Computed values

| Formula | Case | Functional | Remark | Adsorbed-product state energy with respect to the isolated reactants [eV] |
|---|---|---|---|---|
| clean p(2×2)-reconstructed Si(100) surface with asymmetric dimers | reaction SiCl4 → SiCl3* + Cl*, 1.18 nm² cell | r2SCAN+rVV10 | not checked against measurements; the path was followed in a higher electronic state | -2.43 |